Crystal; Symmetry; Case; Method; Remark; Electron effective mass m* [mₑ]
Ge1 Hf2 O8 Si1; Imm2; -; LAK; -; 0.45
Ca2 Hf1 O6 Zr1; P4/mmm; on the lattice of Sr2HfZrO6; GGA-PBEsol; -; 0.51
Al1 B5 N3 P3; Cm; -; GFN1-xTB (tight binding); doubtful; 1.64
cryolite-type sodium hexafluoroyttrate; -; -; r²SCAN; -; 0.59
S3 Se5 W4; Cm; -1.5% biaxial strain in the (100) plane; PBE+D3(BJ); doubtful; 0.43
HZO; I4₁/a; +1.5% uniaxial strain along [001]; GGA-PBE; -; 0.90
Al1 Cs2 H6 In1; Fm3̄m; -; r²SCAN; -; 0.53
Ca1 Hf1 Nb1 O6 Rb1; F4̄3m; on the lattice of KCaHfNbO6; GGA-PBEsol; -; 0.49
La2 Mg1 O4; I4/mmm; +0.8% biaxial strain in the (001) plane; GGA-PBEsol; -; 0.55
C1 O6 Si2; C2; -; RPBE; -; 0.55
YLuSi2O7; C2; -0.8% uniaxial strain along [001]; r²SCAN; -; 0.52
Ga5Al3Se8; P3m1; +3% biaxial strain in the (0001) plane, other dimensions held; PBE+D3(BJ); -; 0.12
C1 O4 Si1; P6₃; -; GGA-PBEsol; -; 0.59
Ba2 O9 Sr1 Ti3; Amm2; -; r²SCAN; -; 0.73
Hf1 O8 Ti3; Cmmm; -; GGA-PBE; doubtful; 1.04
silver aluminate; R3m; -; RPBE+D3+SOC; -; 0.32